Simulation summary

| crystal | case | functional | remark | result |
|---|---|---|---|---|
| Si(100)-(2×1), with one NH2 and one H on each dimer, and every NH2 on the same side of the row | band of the rock of CH2 bonded to C and N (mixed with the rock of CH3 bonded to C; one mode per cell) at the reacting site after the step N-H* + Hf(NEtMe)4 → N-Hf(NEtMe)3* + HNEtMe, 1.2 nm² cell | r²SCAN+rVV10 | the product may have lower forms | harmonic normal-mode frequency 784 cm^-1; harmonic wavenumber with deuterium substituted for hydrogen 580 cm^-1 |
| 0.5 ML O(3-fold hollow)/Mo(110)-(2×1) | O atom (in C12H27HfO3; bonded to C and Hf; one of 3 alike) of reacted Hf(OtBu)4 (split into C12H27HfO3 (on O) and C4H9O (on Mo)), coverage 0.55 per nm² | r²SCAN on r²SCAN+rVV10 geometries | other products may be lower | ground-state partial charge on O from Bader analysis -1.21 e; O Bader charge (core-hole state, incl. hole charge) -0.71 e; core-hole-induced increase in the adsorbate's Bader electron count (overestimates CT) 0.37; initial-state ΔBE(O 1s) range across like atoms (max − min) 0.19 eV |